DFT results

## hexagonal Hf2NiAs2 (space group P6_3/mmc, No. 194)
DFT-r2SCAN results
states at the Fermi level: 0.13 per eV per atom

## MgTiNiRh (space group F-43m)
DFT-r2SCAN results
states at the Fermi level: 0.72 per eV per atom

## tetragonal SrCo2C2 (space group I4/mmm, No. 139)
DFT-r2SCAN results
states at the Fermi level: 0.23 per eV per atom

## tetragonal BaFeC (space group P4/nmm, No. 129)
r2SCAN+rVV10 results
states at the Fermi level: 0.62 per eV per atom

## cubic CaYPd2 (space group Fm-3m, No. 225)
DFT-r2SCAN results
states at the Fermi level: 0.49 per eV per atom

## tetragonal YZrGa (space group P4/nmm, No. 129)
DFT-r2SCAN results
states at the Fermi level: 0.75 per eV per atom

## Sc4HfAs5 (space group Immm)
DFT-r2SCAN results
states at the Fermi level: 0.20 per eV per atom

## BaAg5In2 (space group Immm)
DFT-r2SCAN results
states at the Fermi level: 0.42 per eV per atom